Calculated properties

## aqueous-phase reaction C2H5NO2 = C2H4NO2⁻ + H⁺, ligand, in any protonation state: acetohydroxamate
ωB97M-V/SMD//B3LYP-D4 with no outer waters and a literature proton hydration energy results
remark: this method missed its lab check; the method's mean absolute error on like measurements is 3.0 log units
−log K_a at 25 °C: 13.8
standard molar Gibbs energy of reaction at 25 °C: 78.9 kJ/mol

## the aqueous equilibrium [PtCl3(H2O)]⁻ ⇌ [PtCl3(OH)]²⁻ + H⁺
PBE0-D3(BJ)/SMD//B3LYP-D4 with 12 explicit outer waters results
remark: the same calculation in ωB97M-V/SMD missed its lab check; the method's mean absolute error on like measurements is 2.2 log units
−log K_a at 25 °C: 7.3